Calculated properties

With HSE06 hybrid DFT, we obtain for the neutral Si_{i} defect in ordered Sn0.0625Ge0.1875Si0.75 [Cm] (48-atom supercell) a calculated largest energy gap near the Fermi level of 0.315 eV and a calculated highest occupied to lowest unoccupied eigenvalue gap of 0.315 eV.

Calculations on Zr5Zn [P4/mmm] with DFT (PBEsol) yield a DOS near E_F (about ±0.4 eV) of 1.147 states/eV per atom.